compound; space group; system; method; ⁷³Ge quadrupolar coupling constant [MHz]; local spin population from Voronoi analysis [electrons]
alpha-quartz GeO₂; P3₁21; F_O-Y_Ge complex, charge +1, spin 1/2, about C1 symmetry, nucleus: Ge with 4 O at 1.73 to 1.80 Å, 1.8 Å from the atom with the most spin; PBEsol on HSE06 geometries; -15.5; -0.008